Compound	Functional	Remark	d(Rh_ads–Al_surf), shortest [angstrom]	Minimum Rh(ads)-Rh(surf) bond distance [angstrom]	Longest intra-adsorbate C-C bond length [angstrom]	Rh–P bond distance in the adsorbate [angstrom]	Largest F-P bond length inside the adsorbate [angstrom]
Rh(CH3C(CH2)CH3)(PF3)2(ads) on RhAl(110) (Al/Rh termination)	rev-vdW-DF2	a bond is so stretched that an adsorbate may be little more than its pieces; some starts fell apart, so it may be short-lived	2.44	2.97	1.50	2.19	1.60